Task: estimate the hybrid DFT (HSE06) result for C on Al's site next to N on O's site in alpha-Al2O3 in R-3c (charge +1, spin 1/2, about C1 symmetry, nucleus: Al with 5 O at 1.84 to 1.97 Å and 1 N at 2.05 Å, 2.05 Å from the atom with the most spin) (remark: this charge is never the stable one; the isotropic part lacks core polarization).
Answer: isotropic ²⁷Al HFCC -12.8 MHz and ²⁷Al anisotropic hyperfine constant b (A∥ = a + 2b) 1.32 MHz